{"compound": "TiIr3(110) (Pm-3m) grown on yttrium oxide (110) (Ia-3)", "method": "r²SCAN+rVV10", "shortest interatomic distance across the interface [Å]": 2.04, "interface dipole potential step ΔV [eV]": 2.42}
{"compound": "TiIr3(100) (Pm-3m) grown on calcium monophosphide (10-10) (P-62m)", "method": "r²SCAN+rVV10", "shortest interatomic distance across the interface [Å]": 2.30, "interface dipole potential step ΔV [eV]": 1.90}
{"compound": "barium fluoride (110) (Fm-3m) grown on YAG(110) (Ia-3d)", "method": "r²SCAN+rVV10", "shortest interatomic distance across the interface [Å]": 1.78}
{"compound": "iron(110) (Im-3m) grown on strontium oxide (100) (Fm-3m)", "method": "r²SCAN+rVV10", "shortest interatomic distance across the interface [Å]": 1.93, "interface dipole potential step ΔV [eV]": 3.26}
{"compound": "gold(110) (Fm-3m) grown on copper aluminum ditelluride (110) (I-42d)", "method": "r²SCAN+rVV10", "shortest interatomic distance across the interface [Å]": 2.58, "interface dipole potential step ΔV [eV]": 0.193}
{"compound": "hafnium nitride (100) (Fm-3m) grown on xenon(100) (Fm-3m)", "method": "r²SCAN+rVV10", "shortest interatomic distance across the interface [Å]": 3.48, "interface dipole potential step ΔV [eV]": 0.462}
{"compound": "dimolybdenum carbide (010) (Pbcn) grown on MgO2H2(0001) (P-3m1)", "method": "r²SCAN+rVV10", "shortest interatomic distance across the interface [Å]": 1.81, "interface dipole potential step ΔV [eV]": 3.43}
{"compound": "I4/mcm Mo2B(001) on Fm-3m CaS(100)", "method": "r²SCAN+rVV10", "shortest interatomic distance across the interface [Å]": 2.55, "interface dipole potential step ΔV [eV]": 2.46}
{"compound": "scandium antimonide (100) (Fm-3m) grown on zinc sulfide (110) (F-43m)", "method": "r²SCAN+rVV10", "shortest interatomic distance across the interface [Å]": 2.62, "interface dipole potential step ΔV [eV]": -0.372}
{"compound": "P-6m2 NbN(10-10) on Fm-3m Li2Te(111), fit 2", "method": "r²SCAN+rVV10", "shortest interatomic distance across the interface [Å]": 2.05, "interface dipole potential step ΔV [eV]": 1.07}
{"compound": "P41212 Ti5Si4(100) on Fm-3m Li2S(111)", "method": "r²SCAN+rVV10", "shortest interatomic distance across the interface [Å]": 2.47, "interface dipole potential step ΔV [eV]": 1.87}
{"compound": "lanthanum(0001) (P6_3/mmc) grown on sodium fluoride (100) (Fm-3m)", "method": "r²SCAN+rVV10", "shortest interatomic distance across the interface [Å]": 2.64, "interface dipole potential step ΔV [eV]": 2.03}
{"compound": "Ti2AlC(0001) (P6_3/mmc) grown on boron nitride (100) (F-43m), lattice match 2", "method": "r²SCAN+rVV10", "shortest interatomic distance across the interface [Å]": 1.94, "interface dipole potential step ΔV [eV]": -2.07}
{"compound": "titanium diantimonide (110) (I4/mcm) grown on AlGaN2(100) (Pmc2_1) [wurtzite (11-20)]", "method": "r²SCAN+rVV10", "shortest interatomic distance across the interface [Å]": 2.00, "interface dipole potential step ΔV [eV]": 0.832}
{"compound": "tantalum diboride (0001) (P6/mmm) grown on gallium nitride (10-10) (P6_3mc)", "method": "r²SCAN+rVV10", "shortest interatomic distance across the interface [Å]": 2.07, "interface dipole potential step ΔV [eV]": 0.553}
{"compound": "FeCo(110) (Pm-3m) grown on MgO2H2(0001) (P-3m1)", "method": "r²SCAN+rVV10", "shortest interatomic distance across the interface [Å]": 2.47, "interface dipole potential step ΔV [eV]": 1.01}